Calculated properties

[DFT (r2SCAN)] Al2O3: α-Al2O3 with 1 Cl and 1 N added, and 3 O removed, structure 1a2d5a: energy relative to the initial configuration = -0.17 eV
[the study of adsorption in HSE06 (starting from r2SCAN's structures)] orthorhombic La₂Pr₂O₄Se₃ in Amm2, No. 38, (100) facet: ΔE_H* (HSE06) = 0.16 eV
[DFT (r2SCAN)] trigonal Y₂SiI in P3̄m1, No. 164: heat of formation = -0.96 eV/atom
[DFT (PBE)] rock-salt YS in Fm-3m: crystal density = 4.75 g/cc, formation energy ΔEcp relative to the most competing phases = -209 meV/atom, E_coh = 5.65 eV/atom, total density of states (TDOS) at EF = 0.47 per eV per atom; vs experiment: density 4.92 g/cm³ (cubic)
[our DFT code (LDA)] TiC on nitride planes Al·Al·Al·Al·Al·Al·Al·Al·Al·Al·Al·Al·Al·Al on GaN at −2% strain, In in channel plane 5 (remark: planes in order from the GaN): sheet electron density = 20.0 10¹²/cm², average barrier height = 2.41 eV, lowest buckling distance among the nitride planes = 0.58 Å, depth of the channel electron gas = 9.90 Å, sub-band separation = 0.946 eV
[DFT (PBEsol)] ilmenite NaBiO₃: crystal density = 6.41 g/cc; vs experiment: density 6.5 g/cm³ (given as relative density)
[r2SCAN+rVV10] hexagonal HgCdO₂ in P6₃/mmc, No. 194: heat of formation = -0.89 eV/atom
[DFT (r2SCAN)] orthorhombic Gd₂O₂Se₃ in Fmm2, No. 42: heat of formation = -2.28 eV/atom
[hybrid DFT (HSE06)] Cu2HfI6 in P-3: computed VBM–CBM gap = 2.25 eV
[DFT (r2SCAN)] V in Im-3m, (100) surface: specific surface energy = 2.60 J/m^2; vs experiment: V (bcc, Im-3m): mean surface energy 2.5 J/m²
[hybrid DFT (HSE06)] Li4TeI2 in P-3m1: computed VBM–CBM gap = 4.04 eV
[DFT (r2SCAN)] hexagonal Li₃P₃O₃N₄ in P6̄, No. 174: heat of formation = -1.49 eV/atom
[our DFT code (PBEsol)] MgO: MgO with 2 B and 1 C added, and 1 Mg removed, in charge state −2, structure ec469c: energy relative to the initial configuration = -2.29 eV
[r2SCAN+rVV10] rhombohedral NaHf₂ZrN₄ in R3m, No. 160: total magnetic moment per atom = 0.00 μB/atom
[VASP (RPBE)] Pd/Ni/Rh(111) at 150 °C: d-band center = -1.94 eV, lowest swap energy with the first subsurface layer = 0.54 eV, M-CO stretch of top-site CO = 388 cm⁻¹, Θ_CO = 0.079 ML
[DFT (r2SCAN)] tetragonal LiReAl in P4/nmm, No. 129: V/N = 15.2 Å³ per atom
[r2SCAN+rVV10] tetragonal BH₂ in I4₁, No. 80, (101) facet (remark: may be polar): specific surface energy = 0.62 J/m^2
[DFT (r2SCAN)] Zr3Ni2 in Cmmm, (041) surface, no spin: specific surface energy = 1.79 J/m^2
[Quantum ESPRESSO (PBE, equivalent core)] H2N–Si–O–Si–Cl dimers: ΔBE(O 1s) = -0.69 eV, ΔBE(N 1s) = -0.10 eV, 2p core-level shift (CLS) of the left silicon atom = 1.46 eV, Si 2p chemical shift for the right-hand atom = 1.71 eV
[DFT (r2SCAN)] ZrGa3 in I4/mmm, (001) surface: specific surface energy = 1.61 J/m^2
[DFT (r2SCAN)] hexagonal LaNiAl in P6̄2m, No. 189: total magnetic moment per atom = 0.00 μB/atom
[hybrid DFT (HSE06)] threefold vacancy beside Mg in HfO2 at Δμ(O) = −3 eV (remark: Fermi level 2 eV below the conduction edge): defect formation energy (DFE) = 2.04 eV
[VASP (RPBE)] Pt/Re/Os(0001) at −0.6% strain, 170 °C: d-band center = -2.75 eV, lowest swap energy with the first subsurface layer = 1.09 eV, adsorption energy of CO = -0.953 eV, M-CO stretch of top-site CO = 447 cm⁻¹, ν_C–O (on-top CO) = 2070 cm⁻¹
[PBE bands corrected to HSE06 with PBE electron-phonon scattering, in energy-diffusion and device equations] 30 µm of 3C-GaN, doped to 2e15 cm⁻³: reverse bias at breakdown = 2730 V